Ta3CS3 (space group P21/m) | r2SCAN | calculated VBM–CBM gap: 0.00 eV